Simulation summary

At the r²SCAN level, CaAuZn2 (space group Cmcm) shows a plasma frequency of 4.33 eV, a square root of the mean-square Fermi velocity of 5.52 ×10⁵ m/s, a resistivity–mean free path product (ρλ) of 15.8 ×10⁻¹⁶ Ω m², a lowest plasma frequency ω_p of 2.97 eV, a maximum plasma frequency of 5.15 eV and a ρλ product along the best axis of 11.2 ×10⁻¹⁶ Ω m². At the r²SCAN level, rhombohedral Al3 Ge1 Ni4 (space group R3, #146) shows a plasma frequency of 4.09 eV, a square root of the mean-square Fermi velocity of 5.69 ×10⁵ m/s, a resistivity–mean free path product (ρλ) of 17.3 ×10⁻¹⁶ Ω m², a lowest plasma frequency ω_p of 4.02 eV, a maximum plasma frequency of 4.23 eV and a ρλ product along the best axis of 16.0 ×10⁻¹⁶ Ω m².